First-principles data

We ran r2SCAN meta-GGA on LuYO$_2$(O$_2$) [#8] and found that its density of states effective mass for electrons is 7.8 m0, its effective conduction band density of states (300 K) is 5.5e+20 per cm³, its energy of the next conduction band above the lowest one is 0.25 eV, its hole mass is 2.3 m0, its effective hole mass for density of states calculations is 4.1 m0 and its N$_v$ at 300 K is 2.1e+20 per cm³.
When CaBeB$_{14}$ [#74] is calculated with r2SCAN meta-GGA, the density of states effective mass for electrons is 0.60 m0, the effective conduction band density of states (300 K) is 1.2e+19 per cm³, the energy of the next conduction band above the lowest one is 1.32 eV, the hole mass is 0.57 m0, the effective hole mass for density of states calculations is 0.93 m0 and the N$_v$ at 300 K is 2.2e+19 per cm³.
We ran r2SCAN+rVV10 on C12H16FeN2O8 [C2/m] and found that its density of states effective mass for electrons is 2.5 m0, its effective conduction band density of states (300 K) is 9.7e+19 per cm³, its energy difference from the first conduction band to the next with the same spin is 0.00 eV, its effective hole mass for density of states calculations is 17 m0, its N$_v$ at 300 K is 1.7e+21 per cm³ and its E(VB) − E(VB−1) in the spin channel of the valence-band maximum is 1.23 eV.
We ran r2SCAN+U on LiMn2O2(SO4)2 [P1] and found that its density of states effective mass for electrons is 4.5 m0, its effective conduction band density of states (300 K) is 2.4e+20 per cm³, its energy difference from the first conduction band to the next with the same spin is 1.68 eV, its hole mass is 3.4 m0, its effective hole mass for density of states calculations is 6.9 m0 and its N$_v$ at 300 K is 4.6e+20 per cm³.
We ran r2SCAN meta-GGA on half-Heusler NbIrGe [F-43m] and found that its density of states effective mass for electrons is 0.60 m0, its effective conduction band density of states (300 K) is 1.2e+19 per cm³, its energy of the next conduction band above the lowest one is 1.18 eV, its hole mass is 0.71 m0, its effective hole mass for density of states calculations is 3.0 m0 and its N$_v$ at 300 K is 1.3e+20 per cm³.
When Na$_2$CdSi$_2$S$_6$ [#9] is calculated with r2SCAN meta-GGA, the density of states effective mass for electrons is 0.51 m0, the effective conduction band density of states (300 K) is 9e+18 per cm³, the energy of the next conduction band above the lowest one is 0.07 eV, the hole mass is 2.6 m0, the effective hole mass for density of states calculations is 2.7 m0 and the N$_v$ at 300 K is 1.1e+20 per cm³.
We ran r2SCAN+rVV10 on C$_{16}$H$_{20}$S$_2$Si$_2$ [#14] and found that its density of states effective mass for electrons is 3.3 m0, its effective conduction band density of states (300 K) is 1.5e+20 per cm³, its energy of the next conduction band above the lowest one is 0.08 eV, its hole mass is 16 m0, its effective hole mass for density of states calculations is 13 m0 and its N$_v$ at 300 K is 1.2e+21 per cm³.
We ran r2SCAN+rVV10 on C$_9$H$_{15}$GdO$_{12}$ [#9] and found that its density of states effective mass for electrons is 4.9 m0, its effective conduction band density of states (300 K) is 2.7e+20 per cm³, its energy difference from the first conduction band to the next with the same spin is 0.09 eV, its opposite-spin CB edge relative to the overall CB minimum is 0.00 eV, its hole mass is 3.2 m0 and its effective hole mass for density of states calculations is 6.0 m0.
When C11H9N5O8 [Cc] is calculated with r2SCAN+rVV10, the density of states effective mass for electrons is 15 m0, the effective conduction band density of states (300 K) is 1.4e+21 per cm³, the energy of the next conduction band above the lowest one is 0.00 eV, the hole mass is 16 m0, the effective hole mass for density of states calculations is 11 m0 and the N$_v$ at 300 K is 9.7e+20 per cm³.
We ran r2SCAN+rVV10 on K2SmPuTe4 [P2/m] and found that its density of states effective mass for electrons is 14 m0, its effective conduction band density of states (300 K) is 1.4e+21 per cm³, its energy difference from the first conduction band to the next with the same spin is 0.00 eV, its hole mass is 0.81 m0, its effective hole mass for density of states calculations is 0.98 m0 and its N$_v$ at 300 K is 2.4e+19 per cm³.
We ran r2SCAN+U on Sr$_2$InMoO$_6$ [#14] and found that its density of states effective mass for electrons is 2.3 m0, its effective conduction band density of states (300 K) is 8.5e+19 per cm³, its energy difference from the first conduction band to the next with the same spin is 0.00 eV, its opposite-spin CB edge relative to the overall CB minimum is 0.58 eV, its hole mass is 4.5 m0 and its effective hole mass for density of states calculations is 3.9 m0.
When CuSeO3 [P21/c] is calculated with r2SCAN meta-GGA, the density of states effective mass for electrons is 6.0 m0, the effective conduction band density of states (300 K) is 3.7e+20 per cm³, the energy difference from the first conduction band to the next with the same spin is 0.00 eV, the hole mass is 13 m0, the effective hole mass for density of states calculations is 9.1 m0 and the N$_v$ at 300 K is 6.9e+20 per cm³.
When Cs3K3HgCl8 [R-3m] is calculated with r2SCAN+rVV10, the density of states effective mass for electrons is 0.83 m0, the effective conduction band density of states (300 K) is 1.9e+19 per cm³, the energy of the next conduction band above the lowest one is 2.27 eV, the hole mass is 26 m0, the effective hole mass for density of states calculations is 20 m0 and the N$_v$ at 300 K is 2.3e+21 per cm³.
When K$_2$SrCd$_2$S$_4$ [#12] is calculated with r2SCAN+rVV10, the density of states effective mass for electrons is 0.31 m0, the effective conduction band density of states (300 K) is 4.3e+18 per cm³, the energy of the next conduction band above the lowest one is 1.19 eV, the hole mass is 1.2 m0, the effective hole mass for density of states calculations is 3.8 m0 and the N$_v$ at 300 K is 1.9e+20 per cm³.
We ran r2SCAN+rVV10 on Cs$_3$Bi$_2$PuTe$_6$ [#12] and found that its density of states effective mass for electrons is 12 m0, its effective conduction band density of states (300 K) is 1e+21 per cm³, its energy difference from the first conduction band to the next with the same spin is 0.00 eV, its opposite-spin CB edge relative to the overall CB minimum is 0.61 eV, its effective hole mass for density of states calculations is 16 m0 and its N$_v$ at 300 K is 1.5e+21 per cm³.
We ran r2SCAN meta-GGA on Rb$_2$Pu$_3$TiO$_{12}$ [#166] and found that its density of states effective mass for electrons is 21 m0, its effective conduction band density of states (300 K) is 2.4e+21 per cm³, its energy difference from the first conduction band to the next with the same spin is 0.00 eV, its hole mass is 3.7 m0, its effective hole mass for density of states calculations is 6.2 m0 and its N$_v$ at 300 K is 3.9e+20 per cm³.